Crystal & Space group & System & Functional & Calculated band-gap energy [eV] & lab value \\
\hline
SrCu & R-3m & - & PBEsol+D3(BJ) & 0.00 & - \\
TiGeO4 & Cmmm & +0.75% uniaxial strain along [001] & r²SCAN & 1.66 & - \\
TlAlCl2F4 & C2/m & constrained to the TlGaCl2F4 lattice & TASK & 2.59 & - \\
Ir7Cd & Fm-3m & - & GGA-PBEsol & 0.00 & - \\
CdZn7S6Se2 & P3m1 & - & DD-RSH-CAM & 3.13 & - \\
Pt2Ni2CuRu3 & Fmmm & (001)-plane biaxial strain: +2% & r²SCAN & 0.00 & - \\
ZrWIr6 & P4/mmm & - & r²SCAN & 0.00 & - \\
Ag3NbSe2Te2 & Cmm2 & - & HSE & 1.78 & - \\
Rb2SnHg2Te4 & C2/m & - & r²SCAN+SOC & 0.38 & - \\
LaPt5Al2 & I4/mmm & - & optB88-vdW & 0.00 & - \\
WMoSi & Pmmn & - & mBEEF & 0.00 & - \\
Ag4Br2I5Cl & Cm & - & HSE06+D3(BJ) & 0.00 & - \\
KNaPH & P3m1 & - & HSE & 1.83 & - \\
Sc2AlInO6 & P2_1/c & - & DD-PBE0 & 6.58 & - \\
B3AlP3As & Pmm2 & - & EV93 & 0.16 & - \\
ZrW2Mo2C5 & P3m1 & constrained to the TaW2Mo2C5 lattice & PBEsol+DMFT & 0.00 & - \\
SiO2 (silica) & Ibam & -3.6% strain applied along the [100] axis & HSE & 7.72 & unstrained SiO2 (phase not stated): band gap 9.0 eV (300 K) \\
TiSiC2 & R3m & - & HSE & 2.07 & - \\
BSi2As & I-42d & - & r²SCAN & 0.27 & - \\
Zr2SnPtS8 & P3m1 & - & DFT-LDA & 0.46 & - \\
Ba2La4SO7 & R3m & +4.5% biaxial strain in the (0001) plane, other dimensions held & PBEsol+D3(BJ) & 3.21 & - \\
WMo8 & I4/mmm & +3.6% biaxial strain in the (100) plane, other dimensions held & HSE & 0.00 & - \\
wurtzite zinc oxide & P6_3mc & +1% [1-100] uniaxial strain, lateral dimensions fixed & r²SCAN & 1.22 & unstrained ZnO (wurtzite, P63mc): band gap 3.37 eV (bulk) \\
Be2Si2P3Sb & C2 & - & HSE & 1.40 & - \\